Crystal & Space group & System & Theory & Remark & Spin-up minus spin-down p occupation in the atom's PAW sphere [electrons] \\
\hline
HfO2 & Pca21 & La on Hf's site, charge +1, spin 1, about C1 symmetry, nucleus: O with 2 Hf at 2.02 to 2.13 Å, 1 O at 2.29 Å and 1 La at 2.49 Å, 2.29 Å from the atom with the most spin & HSE06 & a lower, rearranged state exists; the defect's images may have set the spin's place; the electron may be partly the host's own & 0.319 \\
β-Ga₂O₃ & - & Sn-Li pair (Sn_Ga–Li_Ga), charge 0, spin 1/2, on the Ga site with 6 O at a mean 2.00 Å and the Ga site with 6 O at a mean 2.00 Å, about C1 symmetry, nucleus: O with 2 Ga at 1.80 Å and 1 Li at 1.97 Å, 2.91 Å from the atom with the most spin & HSE06 & - & 0.030 \\